{"compound": "aqueous Si–Si bond cleavage in SiF₃-SiH₃ (a cluster model of silicon) by H2O with the assistance of H₃PO₄", "system": "plus 3 explicit H2O, etchant conc. 1 M, proceeding associatively", "method": "ωB97M-V/SMD//B3LYP-D4", "remark": "this method missed its lab check", "G_rel of the reactant complex (RC) at 25 °C, with the infinitely separated reactants set to zero [kJ/mol]": 17.4, "ΔG(separated reactants → TS1) for Si-O formation with 2 H transfers at 25 °C [kJ/mol]": 45.5, "free energy of the adduct intermediate relative to the isolated reactants at 25 °C [kJ/mol]": 22.5, "ΔG(25 °C) for separated reactants → TS2 (2 H transfers accompanying Si–Si cleavage) [kJ/mol]": 118.5, "ΔG(separated reactants → product complex) at 25 °C [kJ/mol]": -87.9}
{"compound": "reaction of GeF₃-NH₂ (a model cluster for the oxidized germanium nitride surface) with H₂O₂ in water that breaks the Ge–N bond without O–O cleavage", "system": "plus 3 explicit H2O, etchant conc. 1 M, proceeding associatively", "method": "ωB97M-V/SMD//B3LYP-D4", "remark": "this method missed its lab check", "G_rel of the reactant complex (RC) at 25 °C, with the infinitely separated reactants set to zero [kJ/mol]": 32.3, "Gibbs free energy of the first intermediate (adduct) relative to the separated reactants at 25 °C [kJ/mol]": 5.0, "ΔG(separated reactants → TS2) at 25 °C (H transfer) [kJ/mol]": 7.3, "free energy of intermediate 2 (an adduct) with respect to the isolated reactants at 25 °C [kJ/mol]": -0.1, "free energy of adduct intermediate IM3 with respect to the isolated reactants at 25 °C [kJ/mol]": -37.2, "Gibbs free energy of TS4 (Ge–O bond formation) relative to the separated reactants at 25 °C [kJ/mol]": -28.4}
{"compound": "wet-etch cleavage of the B–N linkage in B(NH₂)₂–NHB(NH₂)₂ by HF together with H₃O⁺ in aqueous solution, a cluster model for boron nitride", "system": "associative route in 1 M pre-associated etchant with 3 extra explicit solvent waters", "method": "PBE0-D3(BJ)/SMD//B3LYP-D4", "remark": "this method missed its lab check", "G_rel of the reactant complex (RC) at 25 °C, with the infinitely separated reactants set to zero [kJ/mol]": -46.6, "ΔG‡(TS1) vs. separated reactants (B–F formation, 25 °C) [kJ/mol]": -15.1, "Gibbs free energy of the first intermediate (adduct) relative to the separated reactants at 25 °C [kJ/mol]": -70.8, "ΔG(separated reactants → TS2) at 25 °C (H transfer) [kJ/mol]": -68.9, "free energy of intermediate 2 (an adduct) with respect to the isolated reactants at 25 °C [kJ/mol]": -104.5, "free energy of adduct intermediate IM3 with respect to the isolated reactants at 25 °C [kJ/mol]": -61.0}
{"compound": "Ge(OH)F₂-OSiH₃ + H₃O⁺ acid hydrolysis reaction (aqueous, Ge-O cleavage, SiGe oxide cluster model)", "system": "plus 3 explicit H2O, etchant conc. 1 M, proceeding associatively", "method": "r²SCAN-D4/SMD//B3LYP-D4", "remark": "this method missed its lab check; probably too high, as the hydronium must stay beside the bond", "G_rel of the reactant complex (RC) at 25 °C, with the infinitely separated reactants set to zero [kJ/mol]": 28.5, "ΔG‡(TS1) vs. separated reactants (Ge–O formation, 25 °C) [kJ/mol]": 45.7, "Gibbs free energy of the first intermediate (adduct) relative to the separated reactants at 25 °C [kJ/mol]": 12.5, "Gibbs free energy change from the isolated reactants to the second transition state (involving 2 H transfers) at 25 °C [kJ/mol]": 24.8, "free energy of intermediate 2 (an adduct) with respect to the isolated reactants at 25 °C [kJ/mol]": 16.6, "Gibbs free energy of TS3 (H transfer) relative to the separated reactants at 25 °C [kJ/mol]": 21.3}
{"compound": "the aqueous cleavage of the Si-O bond of Si(CH3)(OH)2-OH (a cluster model of a low-k organosilicate) by water", "system": "3 further explicit waters, in pure water, associative path", "method": "r²SCAN-D4/SMD//B3LYP-D4", "remark": "this method missed its lab check", "G_rel of the reactant complex (RC) at 25 °C, with the infinitely separated reactants set to zero [kJ/mol]": 7.9, "free energy of the adduct intermediate relative to the isolated reactants at 25 °C [kJ/mol]": 102.0, "ΔG(separated reactants → product complex) at 25 °C [kJ/mol]": 7.4}
{"compound": "Ge–H bond oxidation in GeH₃-H by aqueous ClO⁻", "system": "3 extra explicit waters, c(etchant) = 1 mol/L, oxidation in one step", "method": "DLPNO-CCSD(T)/CBS//B3LYP-D4 plus ωB97M-V/SMD solvation", "remark": "this method missed its lab check", "G_rel of the reactant complex (RC) at 25 °C, with the infinitely separated reactants set to zero [kJ/mol]": 27.8, "Gibbs energy of the transition state relative to the separated reactants (Ge-O forms, H-O forms, Ge-H breaks and O-Cl breaks, 25 °C) [kJ/mol]": 124.3, "ΔG(separated reactants → product complex) at 25 °C [kJ/mol]": -321.2}
{"compound": "hydrolysis of the Y–O bond in the Y₂O₃ cluster model Y(OH)₂(H₂O)-OY(OH)₂(H₂O) by H2O in aqueous solution", "system": "model with 3 extra explicit waters, bond hydrolysis in pure water", "method": "r²SCAN-D4/SMD//B3LYP-D4", "remark": "this method missed its lab check; includes the metal's uptake of water; the metal may hold too few waters; forms with a further bridge, which can be much lower, were left out", "G_rel of the reactant complex (RC) at 25 °C, with the infinitely separated reactants set to zero [kJ/mol]": -74.6, "ΔG‡ (Y–O cleavage, 25 °C, vs. separated reactants) [kJ/mol]": -44.4, "ΔG(separated reactants → product complex) at 25 °C [kJ/mol]": -49.2}
{"compound": "Si-O bond breaking by OH⁻(aq) in SiO₂ modeled as a SiF₃-OSiH₃ cluster", "system": "plus 6 explicit H2O, etchant conc. 1 M, proceeding associatively", "method": "ωB97M-V/C-PCM//B3LYP-D4", "remark": "this method missed its lab check", "G_rel of the reactant complex (RC) at 25 °C, with the infinitely separated reactants set to zero [kJ/mol]": 32.8, "Gibbs free energy of the first intermediate (adduct) relative to the separated reactants at 25 °C [kJ/mol]": -74.5, "Gibbs free energy change ΔG on going from the separated reactants to the second TS (Si–O bond formation) at 25 °C [kJ/mol]": -46.0, "free energy of intermediate 2 (an adduct) with respect to the isolated reactants at 25 °C [kJ/mol]": -51.2, "free energy of adduct intermediate IM3 with respect to the isolated reactants at 25 °C [kJ/mol]": -19.3, "Gibbs free energy of the fourth intermediate (adduct) relative to the separated reactants at 25 °C [kJ/mol]": -33.8}
{"compound": "joint attack of HF and H₃O⁺ in water cleaving the Si-O bond in Si(OH)₃-OSi(CH₃)₃, a cluster representing a silylated oxide or low-k film", "system": "associative route in 1 M pre-associated etchant with 3 extra explicit solvent waters", "method": "PBE0-D3(BJ)/SMD//B3LYP-D4", "remark": "this method missed its lab check", "G_rel of the reactant complex (RC) at 25 °C, with the infinitely separated reactants set to zero [kJ/mol]": 12.8, "ΔG(separated reactants → TS1) for Si-F formation with 3 H transfers at 25 °C [kJ/mol]": 66.5, "Gibbs free energy of the first intermediate (adduct) relative to the separated reactants at 25 °C [kJ/mol]": 30.3, "ΔG(separated reactants → TS2) at 25 °C (H transfer) [kJ/mol]": 44.9, "free energy of intermediate 2 (an adduct) with respect to the isolated reactants at 25 °C [kJ/mol]": 37.9, "Gibbs free energy of TS3 (H transfer) relative to the separated reactants at 25 °C [kJ/mol]": 42.0}
{"compound": "hydrolytic scission of the Si–O linkage of Si(NH₂)₂(OH)-OSiH₃, a molecular model of silicon oxynitride, facilitated by NH₃ in aqueous medium", "system": "plus 3 explicit H2O, etchant conc. 1 M, proceeding associatively", "method": "r²SCAN-D4/SMD//B3LYP-D4", "remark": "this method missed its lab check", "G_rel of the reactant complex (RC) at 25 °C, with the infinitely separated reactants set to zero [kJ/mol]": 11.6, "Gibbs free energy of the first transition state (Si-O bond formation and H transfer) relative to the separated reactants at 25 °C [kJ/mol]": 41.6, "Gibbs free energy of the first intermediate (adduct) relative to the separated reactants at 25 °C [kJ/mol]": -1.3, "ΔG(separated reactants → TS2) at 25 °C (H transfer) [kJ/mol]": 8.3, "free energy of intermediate 2 (an adduct) with respect to the isolated reactants at 25 °C [kJ/mol]": -25.7, "free energy at 25 °C of the third activated complex (2 hydrogen transfers) with the separated reactants taken as zero [kJ/mol]": 14.6}
{"compound": "aqueous Si–N cleavage of the Si(NHSiH₃)F₂-NHSiH₃ cluster model of SiN_x with water as the reactant and NH₃ as the promoter", "system": "plus 3 explicit H2O, etchant conc. 1 M, proceeding associatively", "method": "LC-ωPBE-D3(BJ)/SMD//B3LYP-D4", "remark": "this method missed its lab check", "G_rel of the reactant complex (RC) at 25 °C, with the infinitely separated reactants set to zero [kJ/mol]": 28.4, "Gibbs free energy of the first transition state (Si-O bond formation and H transfer) relative to the separated reactants at 25 °C [kJ/mol]": 41.8, "Gibbs free energy of the first intermediate (adduct) relative to the separated reactants at 25 °C [kJ/mol]": -19.5, "ΔG(separated reactants → TS2) at 25 °C (H transfer) [kJ/mol]": 3.9, "free energy of intermediate 2 (an adduct) with respect to the isolated reactants at 25 °C [kJ/mol]": -2.0, "free energy of adduct intermediate IM3 with respect to the isolated reactants at 25 °C [kJ/mol]": 14.4}
{"compound": "aqueous Ti-O scission with HF as the etching species (Ti(OH)₃-OTi(OH)₃ cluster for TiO₂)", "system": "1 more explicit water molecule(s), etchant 1 M, mechanism in which the metal first takes up the new group", "method": "ωB97M-V/SMD//B3LYP-D4", "remark": "this method missed its lab check; includes the metal's uptake of water; the metal may hold too few waters; forms with a further bridge, which can be much lower, were left out", "G_rel of the reactant complex (RC) at 25 °C, with the infinitely separated reactants set to zero [kJ/mol]": 14.3, "ΔG of the intermediate vs. separated reactants (bond intact, new ligand other than H2O on the metal, 25 °C) [kJ/mol]": -35.4, "ΔG of TS2 vs. separated reactants (Ti–O cleavage, 25 °C) [kJ/mol]": 24.0, "ΔG(separated reactants → product complex) at 25 °C [kJ/mol]": 1.9}